DFT results

amorphous B0.7In0.3O1.5/GaN interface by dielectric-dependent PBE0 (remark: a learned potential made the glass) → computed E_g of the dielectric 6.347 eV
amorphous Pr2Si2O7/GaP interface by dielectric-dependent PBE0 (remark: a learned potential made the glass; this method failed its lab check; 4f levels left out) → computed E_g of the dielectric 6.764 eV
amorphous Ti0.9Zr0.1O1.71N0.19/SiGe interface by dielectric-dependent PBE0 (remark: a learned potential made the glass; this method failed its lab check) → computed E_g of the dielectric 4.078 eV
amorphous B0.5Ga0.5O1.29N0.14 on InGaP2 by dielectric-dependent PBE0 (remark: a learned potential made the glass; this method failed its lab check) → computed E_g of the dielectric 6.318 eV
amorphous Ca2Nb2O7/Si interface by dielectric-dependent PBE0 (remark: a learned potential made the glass; this method failed its lab check) → computed E_g of the dielectric 6.002 eV
amorphous LaO0.91N0.39/GaSb interface by dielectric-dependent PBE0 (remark: a learned potential made the glass; this method failed its lab check) → computed E_g of the dielectric 2.800 eV
amorphous Ta0.8Al0.2O2.3 on 4H-SiC by dielectric-dependent PBE0 (remark: a learned potential made the glass) → computed E_g of the dielectric 5.669 eV
amorphous ScO1.09N0.27/Si interface by dielectric-dependent PBE0 (remark: a learned potential made the glass; this method failed its lab check) → computed E_g of the dielectric 4.258 eV
amorphous Si0.6La0.4O1.8/InGaAs2 interface by dielectric-dependent PBE0 (remark: a learned potential made the glass; this method failed its lab check) → computed E_g of the dielectric 7.354 eV
amorphous Ta0.9Sc0.1O2.4 on GaN by dielectric-dependent PBE0 (remark: a learned potential made the glass) → computed E_g of the dielectric 5.573 eV
amorphous B2Sr2O5/4H-SiC interface by dielectric-dependent PBE0 (remark: a learned potential made the glass) → computed E_g of the dielectric 6.730 eV
amorphous La0.9Mg0.1O1.45/GaN interface by dielectric-dependent PBE0 (remark: a learned potential made the glass) → computed E_g of the dielectric 5.163 eV
amorphous Hf0.6Ta0.4O1.6N0.4/4H-SiC interface by dielectric-dependent PBE0 (remark: a learned potential made the glass) → computed E_g of the dielectric 4.418 eV
amorphous Ga0.7La0.3O1.29N0.14/GaN interface by dielectric-dependent PBE0 (remark: a learned potential made the glass) → computed E_g of the dielectric 4.656 eV
amorphous Al0.5Ge0.5O1.27N0.32/GaN interface by dielectric-dependent PBE0 (remark: a learned potential made the glass) → computed E_g of the dielectric 5.497 eV
amorphous Ti0.9Ta0.1O2.05/4H-SiC interface by dielectric-dependent PBE0 (remark: a learned potential made the glass) → computed E_g of the dielectric 4.653 eV